Computed values

The (101) surface plane of CuAgSrSiSe4 in I-4, #82 was studied in r2SCAN+rVV10 (remark: perhaps lowered by a distortion), where its surface energy per unit area equals 0.55 J m-2. Within DFT (r2SCAN), Mo2Zr2Si in P-1, #2 is found to have an energy relative to competing phases of 53 meV/atom and a total density of states (TDOS) at EF of 0.49 per eV per atom. The (331) surface of NiAlSb in F-43m (no spin) was studied in DFT (r2SCAN), where its surface energy per unit area equals 0.93 J m-2. MgCo2Be8Si in I-42d was studied in DFT (r2SCAN), where its D_calc equals 3.81 g/cc, its energy relative to competing phases equals 38 meV/atom and its crystal binding energy relative to isolated atoms equals 4.03 eV per atom.